According to DFT-PBEsol, a substitutional Sr impurity at the Ca site (14-fold site) in orthorhombic Ca5MgGa2 in #69 (1/20 substitution) has a density of states within about 0.4 eV of the Fermi energy of 0.915 states/eV per atom.
According to DFT-PBEsol, monoclinic Nb4Cr2RuPd in #6 has a mean Cr–neighbor distance (14 nearest neighbors) of 2.880 Å and a mean Nb–neighbor distance (14 nearest neighbors) of 2.889 Å.
At the DFT-r2SCAN level, a (110) slab of cubic CaLaInGa in #216 (film thickness 5.3 Å) shows a surface energy γ of 0.78 J/m2.
At the PET-OMat-S+D3(BJ) (machine-learned potential) level, monoclinic BiIn3S6 in #11 shows a ΔHf of -0.62 eV per atom.
According to DFT-PBEsol, a substitutional Cd impurity at the Au site in orthorhombic AuAg2 in #71 (1/9 substitution) (remark: doubtful) has a substitutional energy of -0.03 eV.
At the DFT-r2SCAN level, a slab cut parallel to the (110) plane of Sr2AuBi (approximately 8 Å thick, with Sb on the outermost Bi sites) shows an ionization potential of 3.11 eV.
According to DFT-HSE06, tetragonal MgHgZn2Se4 in #82 has an arithmetic mean of the Voigt and Reuss shear moduli of 21.95 GPa, a Hill-averaged Young's modulus of 58.17 GPa, a C11 of 74.36 GPa, a C12 of 46.98 GPa, a C13 of 46.32 GPa and a C33 of 71.08 GPa.
According to DFT-HSE06, a substitutional Ga impurity at the Zn site in tetragonal LaPt2Zn2 in #139 (with 25% gallium) has a density of states within about 0.4 eV of the Fermi energy of 0.413 states/eV per atom.
At the PBEsol+SOC level, Rh3Al in P4/mbm shows a density of states within about 0.4 eV of the Fermi energy of 0.889 states/eV per atom.
At the DFT-r2SCAN level, a (010) slab of orthorhombic CdSiN2 in #33 (film thickness 13.3 Å) shows a surface energy γ of 1.92 J/m2.
According to SevenNet-0 (machine-learned potential), FeCoNi2 in P-3m1 has an incompressibility of 189 GPa.
At the DFT-r2SCAN level, substitutional Zn in hcp Au (1/36 substitution) (remark: doubtful: the k-mesh, or the interpolation on it, may be too coarse) shows a unit cell dimension a of 2.889 Å and a unit-cell parameter c of 4.853 Å.
At the DFT-HSE06 level, orthorhombic Fe5CoPd2Pt2 in #25 (remark: doubtful: the cells may be in different spin or electronic states, so their differences needn't come from the stated change) shows a density of states within about 0.4 eV of the Fermi energy of 0.342 states/eV per atom and a spin polarization P close to the Fermi level of -46.08 %.
At the HISS level, the (100) surface of Ba6Au2Al in Fmmm (5.7 Å film) (remark: doubtful: it includes the strain energy of another functional's geometry) shows a surface energy γ of 0.35 J/m2.
At the r²SCAN+rVV10 level, a (11-20) slab of hexagonal MgTi5 in #187 (film thickness 8.8 Å) (remark: doubtful: it includes the strain energy of another functional's geometry) shows a surface energy γ of 1.94 J/m2.
At the SOGGA level, a (110) slab of tetragonal Pd4Ni5 in #139 (film thickness 11.0 Å) shows a work function φ of 5.01 eV.